Simulation summary

| Compound | System | Method | Remark | Initial-state Te 3d BE shift vs. pristine bulk (one atom, 5.3 Å from defect center) [eV] | Initial-state Cd 3d BE shift vs. pristine bulk (one atom, 5.5 Å from defect center) [eV] |
|---|---|---|---|---|---|
| cubic cadmium telluride | Te self-interstitial, in the q = +2 charge state | r²SCAN | such values missed their lab check, which had only other elements; metastable, as the same atoms form a lower defect | 0.58 | 0.60 |